{"formula": "Pb₃TiO₆", "sg": "Cmc2₁", "case": "electron transport", "xc": "HSE06 + SOC", "highest power factor over relaxation time (300 K) [×10¹⁰ W/(m K² s)]": 3.3, "highest power factor over relaxation time (600 K) [×10¹⁰ W/(m K² s)]": 8.1, "highest power factor over relaxation time (900 K) [×10¹⁰ W/(m K² s)]": 11}
{"formula": "orthorhombic BaSi₂O₅", "case": "electron transport", "xc": "HSE06 + SOC", "highest power factor over relaxation time (300 K) [×10¹⁰ W/(m K² s)]": 2.8, "highest power factor over relaxation time (600 K) [×10¹⁰ W/(m K² s)]": 8.1, "highest power factor over relaxation time (900 K) [×10¹⁰ W/(m K² s)]": 14}
{"formula": "rhombohedral CsGeBr3", "sg": "R3m", "case": "holes", "xc": "r2SCAN + SOC", "highest power factor over relaxation time (with a coefficient of at least 100 microvolt per K, 900 K) [×10¹⁰ W/(m K² s)]": 7.4}
{"formula": "CsZn₂(BO₃)Cl₂", "sg": "R32", "case": "electron transport", "xc": "HSE06 + SOC", "highest power factor over relaxation time (300 K) [×10¹⁰ W/(m K² s)]": 2.9, "highest power factor over relaxation time (600 K) [×10¹⁰ W/(m K² s)]": 7.9, "highest power factor over relaxation time (900 K) [×10¹⁰ W/(m K² s)]": 14}
{"formula": "CaSnS₂", "sg": "P2₁/m", "case": "holes in the valence band", "xc": "HSE06 + SOC", "highest power factor over relaxation time (300 K) [×10¹⁰ W/(m K² s)]": 5.5, "highest power factor over relaxation time (600 K) [×10¹⁰ W/(m K² s)]": 16, "highest power factor over relaxation time (900 K) [×10¹⁰ W/(m K² s)]": 30}
{"formula": "NbFeP", "sg": "Pnma", "case": "electron transport", "xc": "r2SCAN + SOC", "remark": "The undoped crystal's own electrons and holes change the coefficient by 10 μV/K or more up to 10²¹ per cm³ at 300 K, up to 10²¹ at 600 K and up to 10²¹ at 900 K, and the second set's often at heavier doping and lower temperature too. Those values, of which some even have their sign reversed, hang on the overlap, and on giving electrons and holes the same relaxation time. r2SCAN can close a real gap", "highest power factor over relaxation time (300 K) [×10¹⁰ W/(m K² s)]": 0.10, "highest power factor over relaxation time (600 K) [×10¹⁰ W/(m K² s)]": 0.082, "highest power factor over relaxation time (900 K) [×10¹⁰ W/(m K² s)]": 0.028}
{"formula": "CsIO₃", "sg": "R3m", "case": "electron transport", "xc": "HSE06 + SOC", "highest power factor over relaxation time (with a coefficient of at least 100 microvolt per K, 300 K) [×10¹⁰ W/(m K² s)]": 3.1, "highest power factor over relaxation time (with a coefficient of at least 100 microvolt per K, 600 K) [×10¹⁰ W/(m K² s)]": 9.2, "highest power factor over relaxation time (with a coefficient of at least 100 microvolt per K, 900 K) [×10¹⁰ W/(m K² s)]": 25}
{"formula": "Cd₂Ge₂As₃P", "sg": "C2", "case": "holes in the valence band", "xc": "HSE06 + SOC", "highest power factor over relaxation time (with a coefficient of at least 100 microvolt per K, 300 K) [×10¹⁰ W/(m K² s)]": 4.9, "highest power factor over relaxation time (with a coefficient of at least 100 microvolt per K, 600 K) [×10¹⁰ W/(m K² s)]": 25}